First-principles data

Compound	System	Theory	Remark	log10(ν / s⁻¹) of the reaction out of the adsorbed state at 250 °C	log10 of the rate constant from the adsorbed state in s⁻¹ at 250 °C
amorphous Si3N4 with 4.3 NH2 and 4.3 NH per nm²	reaction N-H* + HfCp2Cl2 → N-Hf(C5H5)Cl2* + CpH (HfCp2Cl2 = dichlorobis(cyclopentadienyl)hafnium), 1.16 nm² cell, gas at 10 Pa	transition-state theory on r²SCAN+rVV10	this method missed its lab check on sticking probabilities; a higher saddle may lie on the way; its edge-sharing tetrahedra may be unusually reactive; one patch of a glass that a learned potential made; the adsorbed and transition states count from slightly different forms of the surface; the slab has a lower form; with estimated vibrations	11.5	-5.0
Cu(111) (clean surface)	reaction HfCp(NMe2)3 → Hf(C5H5)(NMe2)2* + NMe2* (HfCp(NMe2)3 = (cyclopentadienyl)tris(dimethylamido)hafnium) at a full inhibitor layer of pyridine (bound by pyridine → C5H4N* + ½ H2; 4.7 per nm²), less one molecule per cell,, supercell area 1.48 nm², p$_{gas}$ = 10 Pa	transition-state theory on r²SCAN+rVV10	not checked against measurements; from a constrained structure, not a true saddle; with estimated vibrations	9.8	-20.1